r2SCAN+rVV10 gives Ba/Hf co-doped CaTiO$_3$ perovskite (1 Ba replacing Ca and 1 Hf replacing Ti per 8 f.u.) (single quasirandom supercell with P1 symmetry at zero stress) (remark: not checked against measurements) a share of O in the valence band edge of 0.98, a share of Ti in the conduction band edge of 0.91 and a share of O in the conduction band edge of 0.07.

r2SCAN+rVV10 gives a rutile-based superlattice of TiO$_2$ and SnO$_2$ layered parallel to the (101) plane (unstressed stack of alternating 1- and 3-cation-plane slabs, Pc) (remark: not checked against measurements) a share of O in the valence band edge of 0.99, a share of Sn in the conduction band edge of 0.42, a share of O in the conduction band edge of 0.39 and a share of Ti in the conduction band edge of 0.19.

r2SCAN+rVV10 predicts that PbTiO$_3$ in its perovskite form ((111) film coherently strained by +2% in plane, Cm space group) (remark: not checked against measurements) has a share of O in the valence band edge of 0.67, a share of Pb in the valence band edge of 0.32, a share of Ti in the conduction band edge of 0.87, a share of O in the conduction band edge of 0.07 and a share of Pb in the conduction band edge of 0.06.

r2SCAN+rVV10 predicts that an anatase-type TiO$_2$–GeO$_2$ superlattice with (001) stacking (fully relaxed I-4m2 cell, repeat of 5 + 1 cation layers) (remark: not checked against measurements) has a share of O in the valence band edge of 0.94, a share of Ti in the valence band edge of 0.06 and a share of Ti in the conduction band edge of 0.98.

r2SCAN+rVV10 predicts that anatase TiO$_2$ co-doped with 1 Mg and 2 Sb on Ti sites per 16 formula units (most stable of the configurations tested, unstressed, C2 space group) (remark: not checked against measurements) has a share of O in the valence band edge of 0.97 and a share of Ti in the conduction band edge of 0.97.

r2SCAN+rVV10 predicts that perovskite BaTiO3 with 3 La for Ba and 3 Al for Ti in 8 formula units (one quasi-random cell, stress-free, space group Cm) (remark: not checked against measurements) has a share of O in the valence band edge of 0.97 and a share of Ti in the conduction band edge of 0.95.

r2SCAN+rVV10 gives a perovskite BaZrO$_3$ supercell of 8 formula units with 2 Zr replaced by Ta and 1 Ba removed (minimum-energy configuration among those examined, no residual stress, sp. gr. R-3m) (remark: not checked against measurements) a share of O in the valence band edge of 0.99, a share of Zr in the conduction band edge of 0.53, a share of Ta in the conduction band edge of 0.37, a share of Ba in the conduction band edge of 0.05 and a share of O in the conduction band edge of 0.05.

r2SCAN+rVV10 predicts that GdScO$_3$ in its perovskite form ((111)-oriented film under 0% biaxial strain, space group P21/c) (remark: not checked against measurements; functionals give different space groups; 4f levels left out) has a share of O in the valence band edge of 0.95, a share of Sc in the conduction band edge of 0.78, a share of Gd in the conduction band edge of 0.13 and a share of O in the conduction band edge of 0.08.

r2SCAN+rVV10 predicts that SrHfO$_3$ perovskite with combined La_Sr and K_Sr substitution (1 and 1 per 8 f.u.) (lowest-energy ordering sampled, stress-free Pm structure) (remark: not checked against measurements) has a share of O in the valence band edge of 0.95, a share of Hf in the conduction band edge of 0.77, a share of Sr in the conduction band edge of 0.08, a share of La in the conduction band edge of 0.07 and a share of O in the conduction band edge of 0.07.

r2SCAN+rVV10 predicts that a (001)-stacked superlattice of perovskite-structured BaTiO$_3$ and CaTiO$_3$ (1 and 1 cation planes in turn, stress-free, space group Pmm2) (remark: not checked against measurements) has a share of O in the valence band edge of 0.99 and a share of Ti in the conduction band edge of 0.96.